Simulation summary

[PBEsol on HSE06 geometries] monoclinic HfO2 (P21/c), S on O's site, charge -1, spin 1/2, on the O site with 3 Hf at a mean 2.08 Å, about C1 symmetry, nucleus: Hf with 7 O at 2.06 to 2.27 Å, 3.13 Å from the atom with the most spin (remark: hardly checked against measurements for such a metal; the orbital term is left out, and may be large; the isotropic part lacks core polarization): isotropic ¹⁷⁷Hf hyperfine coupling a = -12.3 MHz, axial ¹⁷⁷Hf hyperfine coupling b (A∥ = a + 2b) = 5.58 MHz